Calculations on the reaction CF3COOH → C2HO2F3(CH3)* (in which the surface's Si-C bond parts, with what it took from the surface in brackets) on methylated amorphous SiO2 with 2.8 Si-CH3/nm² and 1.4 OH/nm² (model of SiOCH) (1.45 nm² periodic slab model) with rev-vdW-DF2//r²SCAN+rVV10 (remark: r2SCAN+rVV10 missed its lab check on barriers; one patch of a glass that a learned potential made; the slab may have a lower form) yield an activation energy from the adsorbed state of 2.70 eV and a ΔETS (vs. separated reactants) of 1.94 eV. With rev-vdW-DF2//r²SCAN+rVV10, we obtain for the reaction HfI4 → HfI3* + I* (with one of the surface's OH pulled off it and onto the Hf in the product's settled form) on Cu2O(100) with 5.6×10¹⁴ cm⁻² bridging OH (copper native oxide model) (1.43 nm² periodic slab model) (remark: r2SCAN+rVV10 missed its lab check on barriers; a lower path may exist; includes a rearrangement of the surface; the saddle covers only part of the step) an activation energy from the adsorbed state of 0.47 eV. With r²SCAN+rVV10, we obtain for the reaction AsH3(g) → AsH2* + H* (dissociative adsorption) at the two atoms of one dimer (bare Ge and bare Ge) on Ge(001)-(2×1) with all other surface sites capped by Cl (2.56 nm² simulation cell) (remark: this method missed its lab check on barriers) an activation barrier relative to the adsorbed state of 0.83 eV, a relative energy of the transition state (zero = separated reactants) of -0.44 eV and a reverse barrier of 1.52 eV. Calculations on the ligand transfer F* + HCl → Cl* + HF, which hands Cl to a top Sc atom (originally bonded to 5 F) on ScF3(100) at its fivefold site (1.62 nm² cell) with ωB97M-V//r²SCAN+rVV10 (remark: r2SCAN+rVV10 missed its lab check on barriers; a barrierless path may exist; a higher saddle may lie on the way; a lower path may exist; the saddle covers only a later part of the step; the saddle may be that of another motion) yield an ETS − EIS of 0.59 eV, an apparent activation barrier relative to the separated reactants of -0.31 eV and an Ea,overall (largest rise from any state to a later one, incl. desorption) of 0.88 eV.